We ran HSE06 on r2SCAN+rVV10 geometries on a Pca2_1 Hf$_{0.5}$Zr$_{0.5}$O$_2$ (010) slab in vacuum (5 cation layers) (polar axis c, Hf and Zr in alternate planes, bare) (remark: not checked against measurements; the k-mesh can miss a band edge) and found that its ionisation energy I measured to the upper of the slab's two vacuum levels is 8.18 eV, its IP (surface with the lower vacuum level) is 7.87 eV, its E$_{EA}$ on the high-vacuum-level side of the film is 3.17 eV, its EA (lower-vacuum-level face) is 2.87 eV and its computed VBM–CBM gap (counting any surface states) is 5.00 eV.
When a Pca2_1 ZrO$_2$ (111) slab in vacuum (3 cation layers) (polar axis c, with 4 × (O replaced by 2 F) on each face per 46 Å² cell) is calculated with r2SCAN+rVV10 (remark: the same calculation in HSE06 missed its lab check; it may have no barrier to the lower form; only metastable; the k-mesh can miss a band edge), the bulk-referenced ionization potential of the positively polarized surface is 9.27 eV and the bulk-referenced ionization potential of the negatively polarized surface is 9.79 eV.
When a free-standing (112) slab of tetragonal (P42/nmc) HfO$_2$ with 8 cation layers (indexed on a 3.6 × 3.6 × 5.2 Å cell, with 4 H2O taken up on each face per 36 Å² cell) is calculated with r2SCAN+rVV10 (remark: not checked against measurements; it may have no barrier to the lower form; some molecules are loosely bound and turn easily; sensitive to the arrangement of H; only metastable; the k-mesh can miss a band edge), the average ionization potential of the two surfaces is 6.39 eV, the E$_{ea}$ averaged over the two sides is 0.94 eV and the computed VBM–CBM gap (counting any surface states) is 5.45 eV.